Relaxed structures from a DFT study of the aqueous cleavage of the Al-N bond of Al(OH)2(H2O)-NH2 (a cluster model of AlN) by OH⁻; 3 further explicit waters, hydrolysis

They can include metastable forms and fragments. Learned potentials proposed many of the starting structures.

The products' complex (1 Al, 13 H, 1 N and 7 O atoms, charge -1, singlet), relaxed in B3LYP-D4 in a continuum of water:
22
pbc="F F F"
O -0.885 -0.519 1.535
Al -0.383 -1.852 0.485
O 1.379 -1.866 0.68
O -1.18 -3.322 1.048
N -1.013 2.633 -0.504
O 0.914 1.515 1.88
O 0.316 0.819 -2.134
O -0.716 -1.559 -1.235
O 2.409 0.469 -0.31
H -1.795 -0.205 1.454
H 1.848 -2.639 0.34
H -0.084 -0.045 -1.862
H -1.132 -4.097 0.472
H -1.011 3.624 -0.752
H -1.984 2.38 -0.309
H 0.232 0.8 1.808
H -0.498 2.539 0.377
H -0.19 1.5 -1.602
H 1.529 1.295 1.148
H -1.62 -1.712 -1.54
H 1.748 0.656 -1.019
H 2.116 -0.412 0.039
